Task: estimate the r²SCAN+D3(BJ)-ATM result for ScCu3In2O6(010) (C2/m, no. 12) (14.8 Å thick layer).
Answer: surface energy 1.2 J/m2

Task: estimate the r2SCAN meta-GGA result for PtCuAl4(101) (P4/mmm, no. 123) (10.1 Å thick layer) (remark: doubtful: it includes the strain energy of another functional's geometry).
Answer: surface energy 1.3 J/m2